Calculated properties

| compound | symmetry | system | theory | remark | result |
|---|---|---|---|---|---|
| monoclinic HfO₂ | #14 | Nb atom occupying a Hf lattice site paired with an In atom occupying a Hf lattice site, charge -1, spin 1/2, about C1 symmetry, nucleus: Nb with 7 O at 1.94 to 2.27 Å, part of the defect and with the most spin | DD-PBE0 on HSE06 geometries | - | N↑ − N↓ in the atom's Voronoi cell 0.768 electrons |
| 4H-SiC | - | Ag atom occupying a Si lattice site, 4H polytype, charge 0, spin 3/2, on the hexagonal site of Si, about C3v symmetry, nucleus: Ag with 4 C at 2.14 to 2.15 Å, part of the defect and with the most spin | PBEsol on HSE06 geometries | - | N↑ − N↓ in the atom's Voronoi cell 0.474 electrons |
| ZrSiO4 | I41/amd | F on O's site next to P on Si's site, charge -1, spin 1/2, about C1 symmetry, nucleus: Si with 4 O at 1.60 to 1.63 Å, 3.65 Å from the atom with the most spin | HSE06 hybrid DFT | this charge is never the stable one | N↑ − N↓ in the atom's Voronoi cell 0.004 electrons; s contribution to the site's PAW-sphere spin magnetisation 0.001 electrons; atomic p spin population ρ_p (PAW sphere) 0.001 electrons; d-orbital spin population in the atom's PAW sphere 0.002 electrons |
| Si | - | substitutional S dopant paired with a substitutional Pt dopant, charge 0, spin 1, about C3v symmetry, nucleus: Si with 4 Si at 2.35 to 2.36 Å, 6.05 Å from the atom with the most spin, mean of 3 alike | HSE06 hybrid DFT | the ground state is unsure; sensitive to the k-mesh | N↑ − N↓ in the atom's Voronoi cell 0.012 electrons; s contribution to the site's PAW-sphere spin magnetisation 0.001 electrons; atomic p spin population ρ_p (PAW sphere) 0.005 electrons |
| HfZrO₄ | #7 | Sc atom occupying a Hf lattice site paired with a C atom occupying an O lattice site, polar orthorhombic phase, Hf and Zr in alternate (001) planes, charge 0, spin 1/2, on the O site with 2 Hf and 1 Zr at a mean 2.11 Å, about C1 symmetry, nucleus: Sc with 6 O at 2.03 to 2.28 Å and 1 C at 2.26 Å, part of the defect, 2.26 Å from the atom with the most spin | r2SCAN on HSE06 geometries | this charge is never the stable one | N↑ − N↓ in the atom's Voronoi cell 0.007 electrons |
| β-Si₃N₄ | #176 | Tc atom occupying a Si lattice site, charge +1, spin 1, about Cs symmetry, nucleus: Si with 4 N at 1.71 to 1.75 Å, 2.95 Å from the atom with the most spin | DD-PBE0 on HSE06 geometries | - | N↑ − N↓ in the atom's Voronoi cell 0.010 electrons |
| bixbyite Y₂O₃ | - | O vacancy paired with a F atom occupying an O lattice site, charge 0, spin 1/2, about C1 symmetry, nucleus: Y with 6 O at 2.26 to 2.34 Å, 3.75 Å from the atom with the most spin | HSE06 hybrid DFT | - | N↑ − N↓ in the atom's Voronoi cell 0.080 electrons; s contribution to the site's PAW-sphere spin magnetisation 0.003 electrons; atomic p spin population ρ_p (PAW sphere) 0.008 electrons; d-orbital spin population in the atom's PAW sphere 0.044 electrons; f-orbital spin population in the atom's PAW sphere 0.002 electrons |
| monoclinic ZrO2 | P21/c | F on O's site next to Sr on Zr's site, charge 0, spin 1/2, on the O site with 3 Zr at a mean 2.09 Å, about C1 symmetry, nucleus: F with 2 Zr at 2.09 to 2.23 Å and 1 Sr at 2.30 Å, part of the defect, 3.1 Å from the atom with the most spin | PBEsol on HSE06 geometries | this charge is never the stable one | N↑ − N↓ in the atom's Voronoi cell 0.000 electrons |
| hexagonal La₂O₃ | #164 | Cr atom occupying a La lattice site, charge -1, spin 2, about C1 symmetry, nucleus: Cr with 4 O at 2.00 to 2.11 Å, part of the defect and with the most spin | r2SCAN on HSE06 geometries | - | N↑ − N↓ in the atom's Voronoi cell 3.679 electrons |
| diamond (C) | - | substitutional Hg dopant, charge +1, spin 3/2, about Td symmetry, nucleus: Hg with 4 C at 1.94 Å, part of the defect, 1.94 Å from the atom with the most spin | PBEsol on HSE06 geometries | - | N↑ − N↓ in the atom's Voronoi cell 0.389 electrons |
| Ge | - | substitutional W dopant, at the measured lattice, charge 0, spin 1, about Td symmetry, nucleus: Ge with 4 Ge at 2.45 Å, 4.03 Å from the atom with the most spin, mean of 12 alike | r2SCAN on HSE06 geometries | - | N↑ − N↓ in the atom's Voronoi cell 0.019 electrons |
| GaAs | - | As vacancy paired with a Be atom occupying a Ga lattice site, charge +1, spin 1/2, about Cs symmetry, nucleus: Ga with 3 As at 2.40 to 2.41 Å, 4.22 Å from the atom with the most spin, mean of 2 alike | PBEsol on HSE06 geometries | this charge is never the stable one | N↑ − N↓ in the atom's Voronoi cell 0.104 electrons |
| zircon-type HfSiO₄ | - | P atom occupying a Si lattice site paired with a N atom occupying an O lattice site, charge -1, spin 1/2, about C1 symmetry, nucleus: Hf with 8 O at 2.17 to 2.30 Å, with the most spin | PBEsol on HSE06 geometries | this charge is never the stable one; not a gapped ground state in this method | N↑ − N↓ in the atom's Voronoi cell 0.409 electrons |
| α-quartz SiO₂ | - | Na interstitial defect paired with a Ga atom occupying a Si lattice site, charge +1, spin 1/2, about C1 symmetry, nucleus: Si with 4 O at 1.60 to 1.62 Å, 3.68 Å from the atom with the most spin | PBEsol on HSE06 geometries | HSE06, which gave the structure, may spread the hole too far | N↑ − N↓ in the atom's Voronoi cell 0.000 electrons |
| GaP | - | Zn atom occupying a Ga lattice site paired with a Zn atom occupying a Ga lattice site, charge -1, spin 1/2, about C2v symmetry, nucleus: Ga with 4 P at 2.34 to 2.37 Å, 4.5 Å from the atom with the most spin, mean of 4 alike | PBEsol on HSE06 geometries | probably depends on the cell's size | N↑ − N↓ in the atom's Voronoi cell 0.001 electrons |
| MgO | Fm-3m | Tc on Mg's site, charge 0, spin 1/2, about D4h symmetry, nucleus: Tc with 6 O at 2.15 to 2.21 Å, part of the defect and with the most spin | HSE06 hybrid DFT | - | N↑ − N↓ in the atom's Voronoi cell 0.834 electrons; s contribution to the site's PAW-sphere spin magnetisation 0.003 electrons; atomic p spin population ρ_p (PAW sphere) 0.002 electrons; d-orbital spin population in the atom's PAW sphere 0.755 electrons; f-orbital spin population in the atom's PAW sphere 0.001 electrons |
| tetragonal rutile SnO₂ | - | Zn atom occupying a Sn lattice site paired with a Sb atom occupying a Sn lattice site, charge +1, spin 1, about C1 symmetry, nucleus: Sn with 6 O at 2.00 to 2.14 Å, 2.14 Å from the atom with the most spin | DD-PBE0 on HSE06 geometries | - | N↑ − N↓ in the atom's Voronoi cell -0.006 electrons |
| AlN | - | Zr atom occupying an Al lattice site paired with an Y atom occupying an Al lattice site, charge 0, spin 1/2, about Cs symmetry, nucleus: Y with 5 N at 2.16 to 2.93 Å, part of the defect, 3.15 Å from the atom with the most spin | PBEsol on HSE06 geometries | - | N↑ − N↓ in the atom's Voronoi cell 0.111 electrons |
| GaN | - | N vacancy paired with a Mn atom occupying a Ga lattice site, charge +3, spin 2, about Cs symmetry, nucleus: Mn with 3 N at 1.88 to 1.91 Å, part of the defect and with the most spin | DD-PBE0 on HSE06 geometries | - | N↑ − N↓ in the atom's Voronoi cell 3.835 electrons |
| rutile (TiO₂) | - | Cr atom occupying a Ti lattice site, charge 0, spin 1, about C2 symmetry, nucleus: Ti with 6 O at 1.85 to 2.09 Å, 3.55 Å from the atom with the most spin, mean of 2 alike | r2SCAN on HSE06 geometries | - | N↑ − N↓ in the atom's Voronoi cell 0.012 electrons |
| α-Al2O3 | R-3c | C on Al's site next to Si on Al's site, charge +1, spin 1/2, about C3 symmetry, nucleus: Si with 6 O at 1.77 to 1.87 Å, part of the defect, 3.58 Å from the atom with the most spin | DD-PBE0 on HSE06 geometries | - | N↑ − N↓ in the atom's Voronoi cell 0.000 electrons |
| zinc-blende SiGe | F-43m | Ni on Si's site, an ordered alloy, charge -1, spin 1/2, about Cs symmetry, nucleus: Ge with 1 Ni at 2.29 Å and 3 Si at 2.35 to 2.43 Å, 2.29 Å from the atom with the most spin | DD-PBE0 on HSE06 geometries | not the lowest state that a search found; not HSE06's ground state | N↑ − N↓ in the atom's Voronoi cell -0.010 electrons |